With transition-state theory on HSE06-D3(BJ)//r2SCAN+rVV10, we obtain for the etch step (*Si)2(*SiH)SiF + HF(g) + NH3(g) → (*Si)(*SiH)SiF2 + *SiH + NH3(g) (HF breaking the Si-Si back bond, with NH3 as the proton's relay) on H-terminated Si(100)-(2×1), one H per dimer atom (A = 1.18 nm² per surface cell) (remark: r2SCAN+rVV10 missed its lab check on barriers) a lg(k/s⁻¹) at 25 °C, reactant already adsorbed of -2.4, a lg(k/s⁻¹) at 250 °C, reactant already adsorbed of 4.0 and a lg(k/s⁻¹) at 600 °C, reactant already adsorbed of 7.4.
With transition-state theory on rev-vdW-DF2//r2SCAN+rVV10, we obtain for the reaction SiH2Cl* → SiH2* + Cl* (decomposition of an adsorbed fragment; the group's Cl moves to a surface Ge atom that is three or more bonds from its site, and its Si atom bonds to a surface Ge atom that is two bonds from its site) at the two atoms of one dimer (Ge-SiH2Cl and Sn-Cl) on otherwise clean Ge(001)-(2×1) surface (lateral cell area of 2.56 nm²) (remark: r2SCAN+rVV10 missed its lab check on barriers; a higher saddle may lie on the way; a lower path may exist; a state with two lone dangling bonds may have a lower, spin-polarized form; other bonds change too) a log10 of the rate constant in s⁻¹ at 300 °C of 3.2, a log10 of the rate constant in s⁻¹ at 400 °C of 4.5 and a log10 of the rate constant in s⁻¹ at 500 °C of 5.5.
Calculations on the reaction O-SiH(NMe2)2* → O-SiH(NMeCH2)* + HNMe2 (hydrogen transfer between ligands; following O-H* + SiH(NMe2)3 → O-SiH(NMe2)2* + HNMe2; the grafted Si is bonded to one O of the surface) on α-cristobalite SiO2(101) terminated by 4.9 non-geminal single silanol groups per nm² (lateral cell area of 1.63 nm²) with transition-state theory on RPBE//r2SCAN+rVV10 (remark: not checked against measurements; a lower path may exist) yield a log10 of the rate constant in s⁻¹ at 100 °C of -20.4, a log10 of the rate constant in s⁻¹ at 200 °C of -13.4, a log10 of the rate constant in s⁻¹ at 300 °C of -8.9 and a log10 of the rate constant in s⁻¹ at 400 °C of -5.7.
With transition-state theory on HSE06-D3(BJ)//r2SCAN+rVV10, we obtain for the reaction P (adatom) + Si (top layer) → P (top layer) + Si (adatom) (an adatom's exchange into the top layer) on adsorbate-free Si0.5Ge0.5(001)-(2×1) with its in-plane lattice constrained to that of Si (−2.0%) (lateral cell area of 2.36 nm²) (remark: not checked against measurements; one random arrangement of the alloy) a log10 of the rate constant in s⁻¹ at 400 °C of 5.6, a log10 of the rate constant in s⁻¹ at 600 °C of 7.3, a log10 of the rate constant in s⁻¹ at 800 °C of 8.4 and a log10 of the rate constant in s⁻¹ at 1000 °C of 9.2.
Calculations on the reaction Si3H8(g) + H* → Si2H5* + SiH4(g) (exchange with a surface group; the molecule's Si atom gives one of its own H atoms to the leaving group, and takes the surface's) at a surface Ge atom next to Si on Si(001)-(2×1)-H surface (lateral cell area of 2.36 nm²) with transition-state theory on rev-vdW-DF2//r2SCAN+rVV10 (remark: not checked against measurements) yield a common logarithm of the rate constant in s⁻¹ for the adsorbed reactant to cross the barrier at 800 °C of 5.2 and a common logarithm of the rate constant in s⁻¹ for the adsorbed reactant to cross the barrier at 1000 °C of 6.4.
Calculations on the etch step *TiCl + *Cl → TiCl2(g) (the Ti is an adatom, and takes Cl from the terrace) on Cl-covered Ti(0001) (0.8 Cl atoms per nm² on the terrace) (A = 1.19 nm² per surface cell) with transition-state theory on r2SCAN+rVV10 (remark: not checked against measurements; r2SCAN+rVV10's magnetism here may be an artefact; the products lie above the transition state; the saddle may be that of another motion) yield a log10 of the rate constant for crossing the barrier (in s⁻¹) at 25 °C of 8.9, a log10 of the rate constant for crossing the barrier (in s⁻¹) at 250 °C of 10.5 and a log10 of the rate constant for crossing the barrier (in s⁻¹) at 600 °C of 11.4.
With transition-state theory on rev-vdW-DF2//r2SCAN+rVV10, we obtain for the etch step (*N)2SnF2 + HCl(g) → (*N)SnClF2 + *NH (HCl breaking the Sn-N back bond; once the site has reacted with 1 HF; Sn in place of the reacting Si atom; the site also has a dative bond to *NH2) on β-Si3N4(0001) with 6.0 NH2 and 6.0 NH per nm² (1.50 nm² cell) (remark: r2SCAN+rVV10 missed its lab check on barriers; a higher saddle may lie on the way; a lower adsorbed state, with the proton already passed, may exist; a proton is already shared or passed in the adsorbed state) a log10 of the rate constant in s⁻¹ for passage from the adsorbed state through the TS at 25 °C of -34.4, a log10 of the rate constant in s⁻¹ for passage from the adsorbed state through the TS at 250 °C of -14.3 and a log10 of the rate constant in s⁻¹ for passage from the adsorbed state through the TS at 600 °C of -3.5.
Calculations on the reaction SiH2Cl2(g) → SiH2Cl* + Cl* (dissociative adsorption) at the two atoms of one dimer (bare Si and bare Si) on H-passivated Si(001)-2×1, except at the reaction site, with a single C atom in the closest non-bonded top-layer site of the same type (lateral cell area of 2.36 nm²) with transition-state theory on HSE06-D3(BJ)//r2SCAN+rVV10 (remark: r2SCAN+rVV10 missed its lab check on barriers) yield a common logarithm of the rate constant in s⁻¹ for the adsorbed reactant to cross the barrier at 800 °C of 11.1 and a common logarithm of the rate constant in s⁻¹ for the adsorbed reactant to cross the barrier at 1000 °C of 11.2.
With transition-state theory on r2SCAN+rVV10, we obtain for the reaction O-H* + SnI4 → O-SnI3* + HI (first ligand exchange) on hydroxylated wurtzite ZnO(0001) with 5.6 bridging OH/nm² (lateral cell area of 1.08 nm²) (remark: this method missed its lab check on barriers; the polar slab has an unscreened field) a lg(k/s⁻¹), intermediate → TS, at 100 °C of -19.0, a lg(k/s⁻¹), intermediate → TS, at 200 °C of -12.3, a lg(k/s⁻¹), intermediate → TS, at 300 °C of -8.0 and a lg(k/s⁻¹), intermediate → TS, at 400 °C of -4.9.
With transition-state theory on r2SCAN+rVV10, we obtain for the reaction C5H5* + H* → CpH (ligand's removal by adsorbed hydrogen; following CpH → C5H5* + H*) on unpassivated Ru(0001) surface (lateral cell area of 1.01 nm²) (remark: not checked against measurements; the products lie above the transition state) a log10 of the rate constant in s⁻¹ at 100 °C of 1.2, a log10 of the rate constant in s⁻¹ at 200 °C of 3.7, a log10 of the rate constant in s⁻¹ at 300 °C of 5.4 and a log10 of the rate constant in s⁻¹ at 400 °C of 6.6.
With transition-state theory on RPBE//r2SCAN+rVV10, we obtain for the reaction O-AlMe(OiPr)* + O3 → O-Al(OiPr)(OOOMe)* (oxidant's insertion; following O-H* + AlMe2(OiPr) → O-AlMe(OiPr)* + CH4; the grafted Al is bonded to one O and one OH of the surface) on hydroxylated α-Al2O3 substrate, (0001) face, bridging OH site density 15.3 nm⁻² (lateral cell area of 1.37 nm²) (remark: not checked against measurements; a barrierless path may exist; a higher saddle may lie on the way; a lower path may exist; its electronic state is in doubt; one determinant describes ozone poorly; the saddle covers only a later part of the step; the saddle may be that of another motion) a decadic logarithm of the kinetic constant in 1/s from the starting configuration of the reaction path at 100 °C of 10.7, a decadic logarithm of the kinetic constant in 1/s from the starting configuration of the reaction path at 200 °C of 11.0, a decadic logarithm of the kinetic constant in 1/s from the starting configuration of the reaction path at 300 °C of 11.2 and a decadic logarithm of the kinetic constant in 1/s from the starting configuration of the reaction path at 400 °C of 11.4.
With transition-state theory on r2SCAN+rVV10, we obtain for the reaction H* + H* → H2(g) (recombinative desorption) at the two atoms of one dimer (Ge-H and Ge-H) on otherwise clean Ge(001)-2×1 with in-plane strain ε∥ = −3.0% (lateral cell area of 2.41 nm²) (remark: this method missed its lab check on barriers; a higher saddle may lie on the way; other bonds change too; the surface rearranged as it relaxed) a log10 of the rate constant in s⁻¹ at 300 °C of -3.1, a log10 of the rate constant in s⁻¹ at 400 °C of -0.6 and a log10 of the rate constant in s⁻¹ at 500 °C of 1.3.
With transition-state theory on rev-vdW-DF2//r2SCAN+rVV10, we obtain for the reaction OH* + CF3COOH → O2CCF3* + H2O (surface group's replacement) on hydroxylated rutile SnO2(110), with 4.7 terminal OH and 4.7 bridging OH per nm² (1.29 nm² cell) (remark: not checked against measurements; sensitive to the slab's thickness) a common logarithm of the rate constant in s⁻¹ for the adsorbed reactant to cross the barrier at 300 °C of 4.0 and a common logarithm of the rate constant in s⁻¹ for the adsorbed reactant to cross the barrier at 400 °C of 5.2.
With transition-state theory on r2SCAN+rVV10, we obtain for the reaction O-Hf(NEtMe)3* → O-Hf(NEtMe)(NMeCHMe)* + HNEtMe (hydrogen transfer between ligands; following O-H* + Hf(NEtMe)4 → O-Hf(NEtMe)3* + HNEtMe; the grafted Hf is bonded to two O of the surface) on m-HfO2(-111) surface with mixed hydroxylation, 2.3 bridging and 2.3 terminal OH per nm² (lateral cell area of 1.31 nm²) (remark: not checked against measurements; the products lie above the transition state) a decadic logarithm of the kinetic constant in 1/s from the starting configuration of the reaction path at 100 °C of -6.9, a decadic logarithm of the kinetic constant in 1/s from the starting configuration of the reaction path at 200 °C of -2.7, a decadic logarithm of the kinetic constant in 1/s from the starting configuration of the reaction path at 300 °C of 0.1 and a decadic logarithm of the kinetic constant in 1/s from the starting configuration of the reaction path at 400 °C of 2.0.
With transition-state theory on HSE06-D3(BJ)//r2SCAN+rVV10, we obtain for the reaction CH3* → CH2* + H* (decomposition of an adsorbed fragment; the group's H moves to a surface C atom that is two bonds from its site) at two neighbouring top atoms (C-CH3 and bare C) on otherwise H-covered diamond(111) (lateral cell size 0.88 nm²) (remark: r2SCAN+rVV10 missed its lab check on barriers) a log₁₀(k/s⁻¹) for barrier crossing at 700 °C of 7.0, a log₁₀(k/s⁻¹) for barrier crossing at 900 °C of 8.0 and a log₁₀(k/s⁻¹) for barrier crossing at 1100 °C of 8.8.
Calculations on the ligand transfer F* + Si(CH3)4 → CH3* + SiF(CH3)3, which hands CH3 to a top Al atom (originally bonded to 5 F) on (11-20) facet of α-AlF3 (A = 1.39 nm² per surface cell) with transition-state theory on r2SCAN+rVV10 (remark: this method missed its lab check on barriers) yield a lg(k/s⁻¹) at 150 °C, reactant already adsorbed of -0.2, a lg(k/s⁻¹) at 250 °C, reactant already adsorbed of 2.2 and a lg(k/s⁻¹) at 350 °C, reactant already adsorbed of 3.9.
Calculations on the reaction N2H4(g) → NH2* + NH2* (dissociative adsorption; NH2 goes to the Ga rest atom and NH2 to the Ga adatom) at an adatom and the nearest rest atom (bare Ga and bare Ga) on clean Ga-adatom GaN(0001)-(2×2) surface (lateral cell area of 1.05 nm²) with transition-state theory on r2SCAN+rVV10 (remark: this method missed its lab check on barriers) yield a common logarithm of the rate constant in s⁻¹ for the adsorbed reactant to cross the barrier at 700 °C of 7.8, a common logarithm of the rate constant in s⁻¹ for the adsorbed reactant to cross the barrier at 900 °C of 8.8 and a common logarithm of the rate constant in s⁻¹ for the adsorbed reactant to cross the barrier at 1100 °C of 9.5.
With transition-state theory on HSE06-D3(BJ)//r2SCAN+rVV10, we obtain for the reaction SiHCl3(g) → SiHCl2* + Cl* (dissociative adsorption) at the two atoms of one dimer (bare Si and bare Si) on Si(001)-(2×1) with H on the surrounding sites and one subsurface As atom right under the reaction site (lateral cell area of 2.36 nm²) (remark: r2SCAN+rVV10 missed its lab check on barriers) a common logarithm of the rate constant in s⁻¹ for the adsorbed reactant to cross the barrier at 800 °C of 10.2 and a common logarithm of the rate constant in s⁻¹ for the adsorbed reactant to cross the barrier at 1000 °C of 10.3.